Calculated properties

tetragonal MoAs [I4_1md] (+1% (001) biaxial strain, out-of-plane dimension fixed) was studied in GGA-PBEsol, where its average nearest-neighbour interatomic distance equals 2.555 Å, its shortest Mo–neighbor distance in the first coordination shell equals 2.555 Å and its maximum first-shell Mo–neighbour separation r_max equals 2.563 Å. cubic Si [Pm-3m] (+2% (111) biaxial strain, out-of-plane dimension fixed) was studied in GGA-PBEsol, where its average nearest-neighbour interatomic distance equals 2.549 Å, its shortest Si–neighbor distance in the first coordination shell equals 2.549 Å and its maximum first-shell Si–neighbour separation r_max equals 2.549 Å.